Crystal & Space group & Case & Theory & Remark & Result \\
\hline
Ca3Sn intermetallic & P6_3/m & - & vdW-DF3-opt1 & - & density of states within about 0.2 eV of the Fermi level 0.343 states/eV per atom \\
HfPtNiIn & F-43m & - & r2SCAN meta-GGA & - & density of states within about 0.2 eV of the Fermi level 0.598 states/eV per atom; mean Fermi velocity 4.760 10⁵ m/s \\
Ca3Mg2In2 intermetallic & Immm & - & DFT (PBEsol) & - & density of states within about 0.2 eV of the Fermi level 0.504 states/eV per atom; shear modulus (Hill average) 22.20 GPa; Young's modulus (Hill average) 54.51 GPa; Poisson's ratio (Hill average) 0.228; longitudinal speed of sound in a polycrystal 4.324 km/s; transverse speed of sound in a polycrystal 2.568 km/s \\
ZrMnRh2 & Fm-3m & (110) surface, 6.6 Å film & r2SCAN meta-GGA & - & density of states within about 0.2 eV of the Fermi level 0.556 states/eV per atom; spin polarisation near the Fermi level -20.67 %; largest spin moment on one atom 4.160 μB \\
Zr2In intermetallic & C2/m & - & SOGGA & - & density of states within about 0.2 eV of the Fermi level 0.681 states/eV per atom \\
TaNiSi & P-62m & - & BEEF-vdW & - & density of states within about 0.2 eV of the Fermi level 0.742 states/eV per atom \\
rhodium zinc boride (Rh6Zn5B) & Immm & (001) face, d_slab = 6.1 Å & DFT (PBEsol) & - & density of states within about 0.2 eV of the Fermi level 1.008 states/eV per atom \\
HfZr2NbN4 & P4/mmm & (110) surface, 9.0 Å film & HSE03 & - & density of states within about 0.2 eV of the Fermi level 0.272 states/eV per atom \\
cerium copper silicide (CeCu2Si2) & I4/mmm & (100) face, d_slab = 4.0 Å & r²SCAN+D3(BJ)+SOC & - & density of states within about 0.2 eV of the Fermi level 2.147 states/eV per atom \\
LaPtPdIn intermetallic & P6_3mc & (10-10) face, d_slab = 4.0 Å & r2SCAN meta-GGA & - & density of states within about 0.2 eV of the Fermi level 0.704 states/eV per atom \\
LaYPd2In4 intermetallic & Amm2 & (010) face, d_slab = 9.1 Å & r2SCAN meta-GGA & doubtful & density of states within about 0.2 eV of the Fermi level 0.498 states/eV per atom \\
Mg2LaZn4 & I4/mmm & - & HISS+SOC & doubtful & density of states within about 0.2 eV of the Fermi level 0.302 states/eV per atom \\
Ba5Ga & P4/mmm & (110) surface, 11.7 Å film & GAM & - & density of states within about 0.2 eV of the Fermi level 1.537 states/eV per atom \\
zirconium aluminum molybdenum nitride (ZrAlMoN3) & I4mm & (110) face, d_slab = 8.6 Å & DFT-LDA & doubtful & density of states within about 0.2 eV of the Fermi level 0.335 states/eV per atom \\
Mg2Sc2Zr & I4/mmm & - & DFT-LDA & - & density of states within about 0.2 eV of the Fermi level 0.990 states/eV per atom \\
Hf2ZrC2N & P-3m1 & (10-10) face, d_slab = 11.3 Å & r²SCAN+SOC & - & density of states within about 0.2 eV of the Fermi level 0.306 states/eV per atom \\
CaV2Ga4 intermetallic & I4/mmm & (101) face, d_slab = 8.1 Å & DFT (PBEsol) & - & density of states within about 0.2 eV of the Fermi level 0.720 states/eV per atom \\
Hf2TiNi2 & Immm & (001) surface, 4.2 Å film & vdW-DF3-opt2 & - & density of states within about 0.2 eV of the Fermi level 1.432 states/eV per atom \\
Sc5ZrRh6 intermetallic & Cmmm & (010) face, d_slab = 6.7 Å & r²SCAN+rVV10 & - & density of states within about 0.2 eV of the Fermi level 0.650 states/eV per atom \\
tantalum molybdenum nitride (TaMoN) & Cm & - & r²SCAN+D3(BJ) & - & density of states within about 0.2 eV of the Fermi level 0.580 states/eV per atom; mean Fermi velocity 3.716 10⁵ m/s \\
Ni6SbTe2 & I4mm & (100) surface, 5.6 Å film & BEEF-vdW & - & density of states within about 0.2 eV of the Fermi level 0.922 states/eV per atom \\
AgCu9 intermetallic & P4/mmm & (110) face, d_slab = 3.7 Å & r²SCAN+D3(BJ)-ATM & doubtful & density of states within about 0.2 eV of the Fermi level 0.221 states/eV per atom \\
SrRh2Zn intermetallic & - & thin film exposing the (11-20) face, slab thickness of about 11 Å, indexed in the ordered cell, Rh atoms nearest the surface replaced with Ir & DFT (PBEsol) & - & density of states within about 0.2 eV of the Fermi level 0.884 states/eV per atom \\
Ta11W intermetallic & Cmmm & (010) face, d_slab = 6.9 Å & HSE06 hybrid DFT & - & density of states within about 0.2 eV of the Fermi level 0.994 states/eV per atom \\
TiNi2Si6 & P-3m1 & (10-10) surface, 9.6 Å film & r2SCAN meta-GGA & - & density of states within about 0.2 eV of the Fermi level 0.361 states/eV per atom \\
Sc2RhZn & P4/mmm & (110) surface, 6.8 Å film & DFT (PBEsol) & - & density of states within about 0.2 eV of the Fermi level 0.931 states/eV per atom \\
titanium zirconium molybdenum carbide (Ti2ZrMoC4) & R3m & (11-20) face, d_slab = 4.7 Å & r²SCAN+D3(BJ) & - & density of states within about 0.2 eV of the Fermi level 0.458 states/eV per atom \\
barium magnesium tin arsenide (BaMgSnAs2) & Cmc2_1 & - & r2SCAN meta-GGA & - & density of states within about 0.2 eV of the Fermi level 0.078 states/eV per atom \\
Ta2Fe3Co & P63/mmc & (10-10) surface, 4.1 Å film & r2SCAN meta-GGA & - & density of states within about 0.2 eV of the Fermi level 0.932 states/eV per atom; spin polarisation near the Fermi level -14.21 %; largest spin moment on one atom 3.044 μB \\
yttrium scandium sulfide (YSc2S3) & P-3m1 & (11-20) face, d_slab = 7.4 Å & SOGGA & - & density of states within about 0.2 eV of the Fermi level 0.557 states/eV per atom \\
Zr2PdAl2 intermetallic & P4/mbm & - & HSE06 hybrid DFT & - & density of states within about 0.2 eV of the Fermi level 0.271 states/eV per atom \\
hafnium zirconium copper silicide (HfZrCuSi4) & Cmcm & (001) face, d_slab = 5.5 Å & r2SCAN meta-GGA & - & density of states within about 0.2 eV of the Fermi level 0.514 states/eV per atom \\